## F interface diffusion at the Cu(111) ∥ TaN(0001) CSL interface (WC-type TaN, N termination), 4:3 surface unit cells, twist angle 30°, in-plane strain in TaN of -0.6% and -0.6%
RPBE results
remark: the same calculation in r2SCAN missed its lab check; an idealized interface
relative energy of substitutional F, referenced to the most stable F state there: 0.00 eV
substitutional fluorine–copper vacancy pair energy relative to the most stable fluorine state there: 0.08 eV

## HfZrO4 (Pc), Y_Hf–N_O, polar orthorhombic phase, Hf and Zr in alternate (001) planes, charge +3, spin 1/2, on the O site with 2 Hf and 1 Zr at a mean 2.11 Å, about C1 symmetry, nucleus: O with 1 N at 1.33 Å, 2 Zr at 2.24 to 2.27 Å and 1 Hf at 2.70 Å, 1.33 Å from the atom with the most spin
HSE06 results
atomic p spin population ρp (PAW sphere): 0.168 electrons

## 0.25 ML O(fcc)/Ir(111)-(2×2), surface Ir atom (bonded to H and 9 Ir; 1.2 Å below the adsorbate-free surface's top heavy atom) beside reacted SiH3(NEt2) (split into C4H11NSi (on Ir and O), OH (with O from the slab, with no bond to the surface) and H (on Ir)), surface coverage 0.98 nm⁻²
RPBE ΔSCF on r2SCAN+rVV10 geometries results
remark: its lab check passed, but had no case like this; other products may be lower
Ir 4f7/2 BE (vs. EF, one-point calibration to experiment): 60.46 eV
binding energy offset of the iridium 4f7/2 photoemission peak from the substrate's own peak: -0.35 eV

## amorphous HfO2 on amorphous InGaZnO4, added O atom (bonded to 1 Zn at 2.00 Å, 1 Hf at 2.07 Å and 1 In at 2.13 Å; 1.1 Å into the amorphous InGaZnO4 from the interface) at interstitial O (charge -2; 1.1 Å into the amorphous InGaZnO4 from the interface) in a stack
HSE06 results
remark: one small model of the interface; includes a wider rearrangement of the stack; atoms move off their sites
IAO-derived net atomic charge q(O) in the ground state: -0.97 e

## orthorhombic Hf0.5Zr0.5O2 between TiN(111) electrodes with 5.6 more O per nm², O atom (bonded to 1 Mg at 2.09 Å, 2 Zr at 2.12 to 2.22 Å and 1 Hf at 2.12 Å; bonded to the added Mg; 3.8 Å into the orthorhombic Hf0.5Zr0.5O2 from the electrode's outer plane that the polarization points towards) at Mg on Hf's site (3.0 Å into the orthorhombic Hf0.5Zr0.5O2 from the electrode's outer plane that the polarization points towards) in a stack
r2SCAN ΔSCF results
remark: atoms' shifts narrowly missed their lab check; one small model of the interface; the oxide has a head-to-head domain wall; the shift's zero is unsure by a few tenths of an eV
O 1s CLS referenced to the mean line 3 to 5.5 Å from the electrode in the orthorhombic Hf0.5Zr0.5O2 without the defect: -0.08 eV

## α-cristobalite SiO2(101) surface with 4.9 single silanol groups/nm², reaction O-Sn(tBu)(NMe2)2* + NH3 → O-Sn(tBu)(NH2)(NMe2)* + HNMe2 (co-reactant's ligand exchange; following O-H* + Sn(tBu)(NMe2)3 → O-Sn(tBu)(NMe2)2* + HNMe2; the grafted Sn is bonded to one O of the surface), A_cell = 1.63 nm²
transition-state theory on HSE06-D3(BJ)//r2SCAN+rVV10 results
remark: r2SCAN+rVV10 missed its lab check on barriers; a lower path may exist
log_10 k(300 °C) for barrier crossing by the adsorbed reactant (k in s⁻¹): 3.5
log_10 k(400 °C) for barrier crossing by the adsorbed reactant (k in s⁻¹): 4.7

## Si(001)-2×1 surface without adsorbates, band of the antisymmetric Sn-H stretch of SnH2 bonded to Ge (one mode per cell) at the reacting site after the step SnH4(g) → SnH3* + H* (at neighbouring atoms of two dimers in one row (bare Si and bare Ge)), 2.4 nm² per periodic cell
PBEsol results
remark: the product may have lower forms
wave number (harmonic): 1846 cm⁻¹

## an extra Ir atom in amorphous TiO2, charge +3, mean over cells
r2SCAN results
remark: not checked against measurements; a learned potential made the glass
migration barrier over 10 Å from the lowest-energy site: 3.27 eV

## clean monoclinic WO3(001) surface, band of the Mo-Cl stretch of Cl bonded to Mo (mixed with the W-O stretch of O bonded to Mo and W; one mode per cell) at the reacting site after the step MoO2Cl2 → MoO2Cl* + Cl*, 1.1 nm² per periodic cell
r2SCAN+rVV10 results
remark: the product may have lower forms
average length of the stretching bonds: 2.230 Å
Cartesian force constant of the bonded pair projected onto the bond axis: 18.2 eV/Å²
relative weight of the specified vibration in the band: 69 %

## Si3H8(a) → SiH3SiH2SiH2(a) + H(a) on Si-terminated TaSi2(10-12) predosed to a coverage of 6.5 I atoms/nm², slab cell with a surface area of 1.53 nm²
rev-vdW-DF2 results
remark: this method missed its lab check on clean surfaces' barriers; the surface itself rearranges; an adsorbed state may be short-lived; it may split as it lands; the search may have missed a lower arrangement of the layer; the barrier may be far too high, as the top wasn't joined to the reactant; no saddle, as the path falls straight to the products; further bonds break past the saddle
activation energy along the proposed path, from the adsorbed reactant: 1.90 eV

## TiSi2 (Cmcm), iron impurity atoms dissolved, rich limits from the elemental reference phases or the onset of spontaneous vacancy formation, neglecting secondary compound phases
r2SCAN results
remark: not checked against measurements; this route is in doubt
equilibrium activation energy for diffusion by the interstitial mechanism, relative to its most stable site (Ti-rich limit): 4.68 eV
equilibrium activation energy for diffusion by the interstitial mechanism, relative to its most stable site (Si-rich limit): 4.04 eV

## β-Si3N4(0001) (NH2: 6.0 nm⁻², NH: 6.0 nm⁻²), band of the twist of NH2 bonded to two Si (mixed with the Mo-N stretch of N bonded to Mo and Si; Si-N stretch of N bonded to Mo and Si; one mode per cell) at the reacting site after the step N-MoF5* + N2H4 → N-MoF4(NHNH2)* + HF (earlier: MoF6 binds at N-H and loses F as HF; one surface proton had also moved), 1.5 nm² per periodic cell
r2SCAN+rVV10 results
remark: such values missed their lab check in r2SCAN+rVV10; the product may have lower forms
wave number (harmonic): 1131 cm⁻¹